Li4Gd3Pb4 (Immm), 155Gd Mössbauer spectrum by r2SCAN → mean IS (vs. SmPd₃ source) 0.54 mm/s
ZnCo₂La (#160) by r2SCAN → hyperbolic window width 0.00 eV, mean interband ε″ (800–2500 nm) 31
Na₂Rb₂TeSe (#99) by HSE06 → calculated Eg 2.78 eV
CoFeP₂O₈ (#11) by r²SCAN+U shifted to the HSE06 gap → index of refraction along b at a wavelength of 589 nm 1.88, refractive index at 589 nm in a direction 29° from the a axis 1.96, principal refractive index at 589 nm (axis inclined 30° to c) 2.27